First-principles data

Calculations on Co3O7P (R3m) with r2SCAN+U yield a 11 component of the elastic stiffness tensor in Voigt notation of 193 GPa, a 12 component of the elastic stiffness tensor in Voigt notation of 116 GPa, a 13 component of the elastic stiffness tensor in Voigt notation of 141 GPa, a 33 component of the elastic stiffness tensor in Voigt notation of 293 GPa, a 44 component of the elastic stiffness tensor in Voigt notation of 77.2 GPa and a 14 component of the elastic stiffness tensor in Voigt notation of -11.4 GPa.
Calculations on ZnPdLa (P6_3/mmc) with r²SCAN yield a 11 component of the elastic stiffness tensor in Voigt notation of 110 GPa, a 12 component of the elastic stiffness tensor in Voigt notation of 101 GPa, a 13 component of the elastic stiffness tensor in Voigt notation of 54.0 GPa, a 33 component of the elastic stiffness tensor in Voigt notation of 80.5 GPa and a 44 component of the elastic stiffness tensor in Voigt notation of 18.8 GPa.
Calculations on IrSbSe4 (C2/m) with r2SCAN+rVV10 yield a 46 component of the elastic stiffness tensor in Voigt notation of -16.7 GPa.
Calculations on Al3Au2RhZr2Hf (Amm2) with r²SCAN yield a 11 component of the elastic stiffness tensor in Voigt notation of 220 GPa, a 12 component of the elastic stiffness tensor in Voigt notation of 125 GPa, a 13 component of the elastic stiffness tensor in Voigt notation of 120 GPa, a 22 component of the elastic stiffness tensor in Voigt notation of 232 GPa, a 23 component of the elastic stiffness tensor in Voigt notation of 99.7 GPa and a 33 component of the elastic stiffness tensor in Voigt notation of 233 GPa.
With r2SCAN+rVV10, we obtain for ZrPdTe2 (P3m1) a 11 component of the elastic stiffness tensor in Voigt notation of 106 GPa, a 12 component of the elastic stiffness tensor in Voigt notation of 64.4 GPa, a 13 component of the elastic stiffness tensor in Voigt notation of 12.8 GPa, a 33 component of the elastic stiffness tensor in Voigt notation of 36.2 GPa, a 44 component of the elastic stiffness tensor in Voigt notation of 8.0 GPa and a 14 component of the elastic stiffness tensor in Voigt notation of 0.2 GPa.
With r²SCAN, we obtain for Y4CPS2 (P2/m) a 44 component of the elastic stiffness tensor in Voigt notation of 81.9 GPa, a 55 component of the elastic stiffness tensor in Voigt notation of 77.1 GPa, a 66 component of the elastic stiffness tensor in Voigt notation of 73.8 GPa, a 15 component of the elastic stiffness tensor in Voigt notation of -14.9 GPa, a 25 component of the elastic stiffness tensor in Voigt notation of 18.7 GPa and a 35 component of the elastic stiffness tensor in Voigt notation of -0.3 GPa.
With r²SCAN, we obtain for LaCuMgS3 (P21/m) a 44 component of the elastic stiffness tensor in Voigt notation of 36.2 GPa, a 55 component of the elastic stiffness tensor in Voigt notation of 37.4 GPa, a 66 component of the elastic stiffness tensor in Voigt notation of 41.0 GPa, a 15 component of the elastic stiffness tensor in Voigt notation of -14.1 GPa, a 25 component of the elastic stiffness tensor in Voigt notation of -3.6 GPa and a 35 component of the elastic stiffness tensor in Voigt notation of -9.9 GPa.
With r²SCAN, we obtain for Ir4MnCa2Ge3 (P-4m2) a 11 component of the elastic stiffness tensor in Voigt notation of 211 GPa, a 12 component of the elastic stiffness tensor in Voigt notation of 96.8 GPa, a 13 component of the elastic stiffness tensor in Voigt notation of 121 GPa, a 33 component of the elastic stiffness tensor in Voigt notation of 209 GPa, a 44 component of the elastic stiffness tensor in Voigt notation of 46.8 GPa and a 66 component of the elastic stiffness tensor in Voigt notation of 66.5 GPa.
With r²SCAN, we obtain for La2Pd3Si2 (C2/m) a 46 component of the elastic stiffness tensor in Voigt notation of -3.5 GPa.
With r²SCAN, we obtain for InBa4SbO8 (Cmmm) a 44 component of the elastic stiffness tensor in Voigt notation of 40.9 GPa, a 55 component of the elastic stiffness tensor in Voigt notation of 64.1 GPa and a 66 component of the elastic stiffness tensor in Voigt notation of 43.5 GPa.
With r²SCAN, we obtain for BaSrCaAu2 (C2/m) a 11 component of the elastic stiffness tensor in Voigt notation of 48.3 GPa, a 12 component of the elastic stiffness tensor in Voigt notation of 22.9 GPa, a 13 component of the elastic stiffness tensor in Voigt notation of 17.7 GPa, a 22 component of the elastic stiffness tensor in Voigt notation of 39.1 GPa, a 23 component of the elastic stiffness tensor in Voigt notation of 20.6 GPa and a 33 component of the elastic stiffness tensor in Voigt notation of 42.4 GPa.
With r²SCAN, we obtain for Y4GeSe2S (P2/m) a 44 component of the elastic stiffness tensor in Voigt notation of 67.5 GPa, a 55 component of the elastic stiffness tensor in Voigt notation of 67.7 GPa, a 66 component of the elastic stiffness tensor in Voigt notation of 53.7 GPa, a 15 component of the elastic stiffness tensor in Voigt notation of -22.5 GPa, a 25 component of the elastic stiffness tensor in Voigt notation of 21.4 GPa and a 35 component of the elastic stiffness tensor in Voigt notation of 0.5 GPa.
With r²SCAN, we obtain for GaTa3N (Cmcm) a 44 component of the elastic stiffness tensor in Voigt notation of 91.4 GPa, a 55 component of the elastic stiffness tensor in Voigt notation of 117 GPa and a 66 component of the elastic stiffness tensor in Voigt notation of 173 GPa.
Calculations on BiKS2 (R-3m) with r2SCAN+rVV10 yield a 11 component of the elastic stiffness tensor in Voigt notation of 87.0 GPa, a 12 component of the elastic stiffness tensor in Voigt notation of 24.0 GPa, a 13 component of the elastic stiffness tensor in Voigt notation of 29.1 GPa, a 33 component of the elastic stiffness tensor in Voigt notation of 68.4 GPa, a 44 component of the elastic stiffness tensor in Voigt notation of 30.8 GPa and a 14 component of the elastic stiffness tensor in Voigt notation of 13.8 GPa.
Calculations on anapaite (Ca2Fe(PO4)2·4H2O) with r2SCAN+U yield a 24 component of the elastic stiffness tensor in Voigt notation of 0.2 GPa, a 25 component of the elastic stiffness tensor in Voigt notation of -3.4 GPa, a 26 component of the elastic stiffness tensor in Voigt notation of 10.3 GPa, a 34 component of the elastic stiffness tensor in Voigt notation of 2.0 GPa, a 35 component of the elastic stiffness tensor in Voigt notation of -3.1 GPa and a 36 component of the elastic stiffness tensor in Voigt notation of 1.0 GPa.
Calculations on C30H28B2N2O4 (P-1) with r2SCAN+rVV10 yield a 45 component of the elastic stiffness tensor in Voigt notation of -2.5 GPa, a 46 component of the elastic stiffness tensor in Voigt notation of -1.3 GPa and a 56 component of the elastic stiffness tensor in Voigt notation of -2.0 GPa.
Calculations on Ga2PdYb (Cmcm) with r²SCAN yield a 44 component of the elastic stiffness tensor in Voigt notation of 38.9 GPa, a 55 component of the elastic stiffness tensor in Voigt notation of 61.9 GPa and a 66 component of the elastic stiffness tensor in Voigt notation of 22.5 GPa.
With r2SCAN+U, we obtain for MnSiO3 (I4_1/a) a 16 component of the elastic stiffness tensor in Voigt notation of 16.9 GPa.
With r²SCAN, we obtain for AlIn3Sr (I4mm) a 11 component of the elastic stiffness tensor in Voigt notation of 60.6 GPa, a 12 component of the elastic stiffness tensor in Voigt notation of 44.7 GPa, a 13 component of the elastic stiffness tensor in Voigt notation of 25.8 GPa, a 33 component of the elastic stiffness tensor in Voigt notation of 98.6 GPa, a 44 component of the elastic stiffness tensor in Voigt notation of 18.9 GPa and a 66 component of the elastic stiffness tensor in Voigt notation of 19.1 GPa.
With r2SCAN+rVV10, we obtain for YLa4Sb5 (I4/m) a 11 component of the elastic stiffness tensor in Voigt notation of 128 GPa, a 12 component of the elastic stiffness tensor in Voigt notation of 31.2 GPa, a 13 component of the elastic stiffness tensor in Voigt notation of 16.4 GPa, a 33 component of the elastic stiffness tensor in Voigt notation of 142 GPa, a 44 component of the elastic stiffness tensor in Voigt notation of 22.0 GPa and a 66 component of the elastic stiffness tensor in Voigt notation of 36.7 GPa.
Calculations on Ca7Ge2NbN9 (P2_1/m) with r²SCAN yield a 11 component of the elastic stiffness tensor in Voigt notation of 178 GPa, a 12 component of the elastic stiffness tensor in Voigt notation of 47.7 GPa, a 13 component of the elastic stiffness tensor in Voigt notation of 75.2 GPa, a 22 component of the elastic stiffness tensor in Voigt notation of 196 GPa, a 23 component of the elastic stiffness tensor in Voigt notation of 48.4 GPa and a 33 component of the elastic stiffness tensor in Voigt notation of 183 GPa.
With r2SCAN+rVV10, we obtain for C24H24N6O8S2Zn (P-1) a 44 component of the elastic stiffness tensor in Voigt notation of 10.9 GPa, a 55 component of the elastic stiffness tensor in Voigt notation of 22.4 GPa, a 66 component of the elastic stiffness tensor in Voigt notation of 9.5 GPa, a 14 component of the elastic stiffness tensor in Voigt notation of -2.4 GPa, a 15 component of the elastic stiffness tensor in Voigt notation of 6.4 GPa and a 16 component of the elastic stiffness tensor in Voigt notation of -2.1 GPa.
With r²SCAN, we obtain for NaMg3H2P3O12 (C2/c) a 11 component of the elastic stiffness tensor in Voigt notation of 173 GPa, a 12 component of the elastic stiffness tensor in Voigt notation of 48.7 GPa, a 13 component of the elastic stiffness tensor in Voigt notation of 65.1 GPa, a 22 component of the elastic stiffness tensor in Voigt notation of 217 GPa, a 23 component of the elastic stiffness tensor in Voigt notation of 66.0 GPa and a 33 component of the elastic stiffness tensor in Voigt notation of 208 GPa.
Calculations on Ni4DyB (P6/mmm) with r²SCAN yield a 11 component of the elastic stiffness tensor in Voigt notation of 288 GPa, a 12 component of the elastic stiffness tensor in Voigt notation of 109 GPa, a 13 component of the elastic stiffness tensor in Voigt notation of 120 GPa, a 33 component of the elastic stiffness tensor in Voigt notation of 326 GPa and a 44 component of the elastic stiffness tensor in Voigt notation of 76.1 GPa.
With r2SCAN+rVV10, we obtain for C36H42Cr (C2) a 44 component of the elastic stiffness tensor in Voigt notation of 6.8 GPa, a 55 component of the elastic stiffness tensor in Voigt notation of 4.6 GPa, a 66 component of the elastic stiffness tensor in Voigt notation of 7.1 GPa, a 15 component of the elastic stiffness tensor in Voigt notation of 0.9 GPa, a 25 component of the elastic stiffness tensor in Voigt notation of -1.8 GPa and a 35 component of the elastic stiffness tensor in Voigt notation of -4.7 GPa.
With r2SCAN+U, we obtain for pyrochlore Mn2Sb2O7 a 11 component of the elastic stiffness tensor in Voigt notation of 308 GPa, a 12 component of the elastic stiffness tensor in Voigt notation of 107 GPa and a 44 component of the elastic stiffness tensor in Voigt notation of 95.1 GPa.
Calculations on Al8Cu (I4/mmm) with r²SCAN yield a 11 component of the elastic stiffness tensor in Voigt notation of 168 GPa, a 12 component of the elastic stiffness tensor in Voigt notation of 54.0 GPa, a 13 component of the elastic stiffness tensor in Voigt notation of 76.0 GPa, a 33 component of the elastic stiffness tensor in Voigt notation of 147 GPa, a 44 component of the elastic stiffness tensor in Voigt notation of 56.8 GPa and a 66 component of the elastic stiffness tensor in Voigt notation of 49.1 GPa.
Calculations on AlIrFeZr (F-43m) with r²SCAN yield a 11 component of the elastic stiffness tensor in Voigt notation of 357 GPa, a 12 component of the elastic stiffness tensor in Voigt notation of 130 GPa and a 44 component of the elastic stiffness tensor in Voigt notation of 120 GPa.
Calculations on Sr3SbN (P6_3/mmc) with r2SCAN+rVV10 yield a 11 component of the elastic stiffness tensor in Voigt notation of 79.3 GPa, a 12 component of the elastic stiffness tensor in Voigt notation of 17.3 GPa, a 13 component of the elastic stiffness tensor in Voigt notation of 8.1 GPa, a 33 component of the elastic stiffness tensor in Voigt notation of 103 GPa and a 44 component of the elastic stiffness tensor in Voigt notation of 5.2 GPa.
Calculations on KZn2HP2O8 (P-1) with r²SCAN yield a 45 component of the elastic stiffness tensor in Voigt notation of 2.8 GPa, a 46 component of the elastic stiffness tensor in Voigt notation of 2.9 GPa and a 56 component of the elastic stiffness tensor in Voigt notation of -0.9 GPa.
With r²SCAN, we obtain for InBa2Ge (P2_1/m) a 11 component of the elastic stiffness tensor in Voigt notation of 45.6 GPa, a 12 component of the elastic stiffness tensor in Voigt notation of 13.4 GPa, a 13 component of the elastic stiffness tensor in Voigt notation of 18.0 GPa, a 22 component of the elastic stiffness tensor in Voigt notation of 59.5 GPa, a 23 component of the elastic stiffness tensor in Voigt notation of 17.5 GPa and a 33 component of the elastic stiffness tensor in Voigt notation of 52.7 GPa.
Calculations on Pt4Ni7 (P-1) with r²SCAN yield a 44 component of the elastic stiffness tensor in Voigt notation of 94.9 GPa, a 55 component of the elastic stiffness tensor in Voigt notation of 80.7 GPa, a 66 component of the elastic stiffness tensor in Voigt notation of 101 GPa, a 14 component of the elastic stiffness tensor in Voigt notation of 14.2 GPa, a 15 component of the elastic stiffness tensor in Voigt notation of -22.7 GPa and a 16 component of the elastic stiffness tensor in Voigt notation of 13.8 GPa.